First-principles data

Within MACE-MPA-0 (machine-learned potential), the Al_Ge defect (site 3 of 3) in orthorhombic Ag1 Ge4 Pt3 Sr2 [C222] (1 in 12) is found to have a substitution energy of -0.28 eV.

The I_Te defect in tetragonal ordered YTe0.5Se0.5 [P4mm] (1 in 8) was studied in r2SCAN+SOC (remark: doubtful: it includes the strain energy of another functional's geometry), where its substitution energy equals 1.21 eV.

Within optB88-vdW, the Si_Ga defect in trigonal ordered Ga0.5Al0.5As [P-3m1] (1 in 9) (remark: doubtful: it includes the strain energy of another functional's geometry) is found to have a substitution energy of 0.60 eV.

The As_C defect in hexagonal C1 Se1 Y2 [P63/mmc] (1 in 8) was studied in r2SCAN+D3(BJ), where its substitution energy equals -1.68 eV.

The Si_Ge defect (8-fold site) in monoclinic Ge2 Hf1 [C2/c] (1 in 20) was studied in HSE06, where its substitution energy equals -0.06 eV.

Within PBEsol, Ga substituting for Au in PdAuO2 [P63/mmc] (1 in 8) is found to have a substitution energy of -1.12 eV.

Within rVV10, the P_S defect in orthorhombic Ag1 Bi1 Br2 S1 [Cmcm] (1 in 6) (remark: doubtful) is found to have a substitution energy of 1.39 eV.

Within rMS-RPBEl, the Zn_Cu defect in tetragonal Au1 Cu1 In1 [I4mm] (1 in 9) (remark: doubtful: it includes the strain energy of another functional's geometry) is found to have a substitution energy of -0.10 eV.

Within r²SCAN, the Fe_Cr defect in orthorhombic Cr1 Fr2 Se2 [Ibam] (1 in 6) is found to have a substitution energy of 0.46 eV.

Within PBEsol, the P_S defect (site 2 of 4) in monoclinic ordered CdS0.5Se0.125Te0.375 [Pm] (1 in 8) is found to have a substitution energy of 1.75 eV.

The Ge_C defect in orthorhombic B2 C1 Lu1 [Pbam] (1 in 8) was studied in optB88-vdW (remark: doubtful: it includes the strain energy of another functional's geometry), where its substitution energy equals 3.99 eV.

Within HSE06, the Ga_Cu defect in cubic Cu3N (1 in 24) (remark: doubtful: it includes the strain energy of another functional's geometry) is found to have a substitution energy of 1.42 eV.

Within mBEEF, the B_Si defect in tetragonal Cd1 N2 Si1 [I-42d] (1 in 8) (remark: doubtful: it includes the strain energy of another functional's geometry) is found to have a substitution energy of 3.72 eV.

Within r²SCAN, Sb substituting for Sn in SnGe5Si2 [Pmm2] (1 in 4) is found to have a substitution energy of 0.80 eV.

Within r2SCAN+SOC, the La_V defect in CsCl-type VRu (1 in 16) is found to have a substitution energy of 2.64 eV.

The Mo_Fe defect in full-Heusler FeCo2Ga (1 in 8) was studied in PBEsol, where its substitution energy equals 0.74 eV.

C substituting for O (site 1 of 4) in CaAl4O7 [C2/c] (1 in 28) was studied in rMS-RPBEl (remark: doubtful: it includes the strain energy of another functional's geometry), where its substitution energy equals 8.18 eV.

Cu substituting for Ag (next to 9 Ag and 5 Sc) in Sc2Ag3 [I4/mmm] (1 in 15) was studied in PBEsol, where its substitution energy equals 0.23 eV.

The Bi_Te defect (site 4 of 4) in trigonal ordered ZnSe0.5Te0.5 [P3m1] (1 in 12) was studied in SevenNet-0 (machine-learned potential), where its substitution energy equals 1.24 eV.

Sn substituting for In (site 8 of 8) in Mg2In4Ga [P1] (1 in 16) was studied in HSE06, where its substitution energy equals 0.09 eV.

Within r²SCAN, the In_Ge defect (site 1 of 3) in tetragonal Cu3 Ga1 Ge4 La2 [P-4m2] (1 in 16) is found to have a substitution energy of 0.29 eV.

Ge substituting for Ga (next to 4 P) in In5Ga2P5As2 [Cm] (1 in 6) was studied in PET-MAD-S 1.6+D3(BJ) (machine-learned potential), where its substitution energy equals 1.21 eV.

The Ga_Zn defect (site 1 of 2) in tetragonal ordered Mg0.2Zn0.8Te [I-4m2] (1 in 12) was studied in r²SCAN, where its substitution energy equals 1.35 eV.

The Zr_Sc defect (site 2 of 3) in monoclinic Sc5 Si6 [P2/m] (1 in 20) was studied in PET-MAD-S 1.6 (machine-learned potential), where its substitution energy equals -0.26 eV.

Within WC, O substituting for N (next to 6 Sc) in Sc6AlN7 [R-3] (1 in 14) (remark: doubtful: it includes the strain energy of another functional's geometry) is found to have a substitution energy of -3.04 eV.

Within r²SCAN, B substituting for Ge in Ag2GeSeTe2 [Cm] (1 in 6) is found to have a substitution energy of 1.09 eV.

Within rev-vdW-DF2, the Br_Te defect (7-fold site) in orthorhombic Sc7 Si2 Te2 [Imm2] (1 in 6) (remark: doubtful: it includes the strain energy of another functional's geometry) is found to have a substitution energy of 0.13 eV.

Within MS0, Hf substituting for Nb (site 3 of 4) in Ta2Nb4As3P3 [P1] (1 in 16) (remark: doubtful: it includes the strain energy of another functional's geometry) is found to have a substitution energy of -0.26 eV.

The As_Si defect in tetragonal Al1 Ca1 Pd1 Si2 [I-4m2] (1 in 18) was studied in TM (remark: doubtful: it includes the strain energy of another functional's geometry), where its substitution energy equals 0.17 eV.

The Ir_Pd defect in trigonal O6 Pd2 Zr1 [P-31m] (1 in 6) was studied in r²SCAN (remark: doubtful), where its substitution energy equals -0.74 eV.

Within AM05, the Te_P defect (next to 4 Al) in monoclinic ordered In0.4Al0.6P0.4As0.6 [Cm] (1 in 6) (remark: doubtful: it includes the strain energy of another functional's geometry) is found to have a substitution energy of 1.04 eV.

The Si_P defect in monoclinic LiBaPO4 (1 in 6) was studied in PBEsol, where its substitution energy equals 2.05 eV.